- Rh2MnV (space group #123): r2SCAN plasma frequency 5.23 eV, rms Fermi velocity 3.64 ×10⁵ m/s, resistivity times mean free path 7.33 ×10⁻¹⁶ Ω m², lowest plasma frequency 4.87 eV, highest plasma frequency 5.89 eV, resistivity times mean free path along best axis 6.03 ×10⁻¹⁶ Ω m²
- Al2HgCsI8 (space group #147): HSE06 calculated band gap 0.7 eV
- BaSr6Zn2 (space group C2/m): r2SCAN elastic constant (C46) -1.8 GPa
- ScPt2 (space group C2/m): r2SCAN states at Fermi level with spin-orbit coupling 0.46 per eV per atom, cohesive energy with spin-orbit coupling 5.91 eV/atom
- LaCsTe2 (space group #166): r²SCAN+rVV10 electron mass (in the ab plane) 0.53 m_e, electron mass (along c) 0.63 m_e
- VSrTeO6 (space group #163): r2SCAN electron mass (in the ab plane) 14 m_e
- Ga9Co3Nd2 (space group #63): r2SCAN resistivity times mean free path along worst axis 40.4 ×10⁻¹⁶ Ω m²
- Zn9Cu2Sc3 (space group #71): r2SCAN absorption of a small sphere in water (400 to 700 nm) 23 μm²/μm³, absorption of a small sphere in water (700 to 1350 nm) 3.9 μm²/μm³
- Ga2ZnPt4Mg (space group #166): r2SCAN plasma frequency 6.89 eV, rms Fermi velocity 8.08 ×10⁵ m/s, resistivity times mean free path 8.94 ×10⁻¹⁶ Ω m², lowest plasma frequency 5.82 eV, highest plasma frequency 7.36 eV, resistivity times mean free path along best axis 8.05 ×10⁻¹⁶ Ω m²
- GaAu3Pd12 (space group #123): r2SCAN electrons per atom (filled shells, Ga 4p) 2.0, band centre from the Fermi level (filled shells, Ga 4p) -3.91 eV
- LiN2H8B (space group #9): r²SCAN+rVV10 mean Bader charge (Li) 0.89 e, mean Bader charge (B) 1.77 e, mean Bader charge (N) -0.82 e, mean Bader charge (H) -0.13 e
- Mo2ZnBaO8 (space group #164): r2SCAN distance to the next valence band 0.03 eV
- IrNiO4 (space group #13): r²SCAN+U net moment 0.0 μB per atom
- L10 ZnPt (space group #123): r2SCAN absorption of a small sphere in water (400 to 700 nm) 20 μm²/μm³, absorption of a small sphere in water (700 to 1350 nm) 6.0 μm²/μm³
- Ca2TiPt7P3 (space group I-4m2): r2SCAN energy of formation -1.1 eV per atom
- C6H4N2O5 (space group #19): r²SCAN+rVV10 energy of formation -0.2 eV per atom